DFT results

## ordered GaP₀.₄As₀.₆ (I-4m2, tetragonal)
DFT-HSE06 results
heat of formation: -0.5 eV/atom

## Cs2RbRhF6 (R-3), +2.25% shear strain between [11-20] and [0001]
DD-r2SCANH results
theoretical Eg (direct): 8.056 eV